First-principles data

## monoclinic Al2Si2O7 (space group C2/m, No. 12)
r2SCAN meta-GGA results
E_form: -3.08 eV per atom
experiment: Al2Si2O7 (metakaolinite): formation enthalpy -792.7 kcal/mol (298 K)

## orthorhombic Ta5Nb6Pd (space group Immm, No. 71), (001) surface plane, 20.6 Å film
r2SCAN meta-GGA results
⟨dNN⟩: 2.778 Å
slab thickness d between the centres of the outermost atoms: 18.29 Å
separation of the closest pair of atoms: 2.724 Å

## Rh2Cu2Zn3 (space group R-3m), (0001) surface, 6.0 Å film
MS-PBEl results
WF: 4.42 eV

## monoclinic Ag2MnCr2S6 (space group C2/m, No. 12), (010) surface plane, 5.1 Å film
r2SCAN meta-GGA results
remark: doubtful: the run may have ended in a false, metastable or unconverged electronic or spin state
calculated energy band gap: 0.31 eV

## YNi4Sb2 (space group P42/mnm), (100) surface, 11.1 Å film
DFT-LDA results
density of electronic states g(E) within roughly 0.2 eV on either side of the Fermi level: 0.913 states/eV per atom

## rhombohedral platinum sesquisulfide (space group R-3m, No. 166), V_S (q = 0) (site 1 of 3), 30-atom cell
r2SCAN+D3(BJ)+SOC results
density of electronic states g(E) within roughly 0.4 eV on either side of the Fermi level: 0.304 states/eV per atom

## hexagonal YMnC2 (space group P63/mmc, No. 194), (11-20) surface plane, 8.4 Å film
DFT (PBEsol) results
remark: doubtful: the result may have an error that comes from the set-up or the analysis
max. atomic spin moment ms: 2.104 μB

## La2NiCdSb4 (space group P-4m2), neutral Ni-on-Sb antisite (site 2 of 3), 32-atom cell
DFT (PBEsol) results
density of electronic states g(E) within roughly 0.4 eV on either side of the Fermi level: 0.527 states/eV per atom

## Sn2ZrTiO6 (space group I4mm)
TASK results
directional harmonic mean hole mass ⟨1/mh*⟩⁻¹: 0.546 mₑ

## RuSnPb (space group Ima2)
DFT (PBEsol) results
bulk modulus B: 120 GPa

## rhombohedral W2Co3Ni3 (space group R32, No. 155)
DFT (PBEsol) results
density of electronic states g(E) within roughly 0.2 eV on either side of the Fermi level: 0.743 states/eV per atom
G_VRH: 79.10 GPa
isotropic Young's modulus in the Voigt–Reuss–Hill (VRH) scheme: 217.1 GPa
c11: 396.0 GPa
c12: 264.5 GPa
c13: 207.5 GPa

## monoclinic Y2VO5 (space group C2/c, No. 15)
HSE06 hybrid DFT results
calculated gap between the highest occupied and lowest unoccupied levels: 2.779 eV
max. atomic spin moment ms: 0.769 μB

## triclinic Au4In4Te3Se5 (space group P1, No. 1)
GAM results
volume: 35.3 Å3/atom

## Ir2CoZn (space group I-4m2), (100) surface, 9.2 Å film
r2SCAN meta-GGA results
WF: 5.05 eV

## monoclinic SnGe3Se8 (space group C2, No. 5)
r2SCAN meta-GGA results
calculated energy band gap: 1.93 eV

## PbCdI4 (space group C2/m), Al substituting for Cd, 1 in 6
r2SCAN+rVV10 results
substitution energy E_sub: 1.27 eV